{"formula": "tetragonal AlCo₂Ni", "sg": "I4̄m2, no. 119", "case": "neutral Al antisite on the Co site (site 1 of 2), 32-atom supercell", "xc": "PBEsol", "density of electronic states g(E) within roughly 0.4 eV on either side of the Fermi level [states/eV per atom]": 1.037, "DOS spin polarization near E_F [%]": -48.35, "total spin moment m_s of the cell [μ_B]": 18.39, "largest atomic spin magnetic moment [μ_B]": 1.353}
{"formula": "tetragonal Ga₃MnNi₂", "sg": "P4/mmm, no. 123", "xc": "HSE06", "density of electronic states g(E) within roughly 0.2 eV on either side of the Fermi level [states/eV per atom]": 0.248, "DOS spin polarization near E_F [%]": 11.39, "largest atomic spin magnetic moment [μ_B]": 3.795}
{"formula": "cubic CrMoV₂", "sg": "Fm3̄m, no. 225", "xc": "LDA", "calculated energy gap [eV]": 0.0}
{"formula": "tetragonal NZr₂", "sg": "I4₁/amd, no. 141", "case": "(001) facet, 4.8 Å thick", "xc": "HSE06", "work function φ [eV]": 2.9}
{"formula": "orthorhombic NbTa₁₁", "sg": "Cmmm, no. 65", "xc": "SevenNet-l3i5 (machine-learned potential)", "isotropic shear modulus μ (Hill approximation) [GPa]": 19.89, "Young's modulus E in the Hill approximation [GPa]": 57.70, "Hill-averaged Poisson ratio": 0.451, "longitudinal wave velocity of the polycrystalline aggregate [km/s]": 3.749, "aggregate shear-wave velocity V_S [km/s]": 1.124, "elastic Debye temperature θ_D [K]": 144.7}
{"formula": "trigonal ordered Rb₀.₅K₂.₅P", "sg": "P3m1, no. 156", "xc": "vdW-DF-cx", "remark": "doubtful: the gap is so narrow that the bands may be inverted", "conduction-band effective mass [m₀]": 0.12}
{"formula": "Nb₂Ru", "case": "(001) thin film, thickness ≈ 10 Å, V substituted for the outermost Nb", "xc": "PBEsol+SOC", "work function φ [eV]": 3.8}
{"formula": "tetragonal BMg₃N₃", "sg": "P4/mmm, no. 123", "case": "Re on the Mg site (4-fold site), 1/24 substitution", "xc": "r2SCAN", "substitutional energy [eV]": 3.9}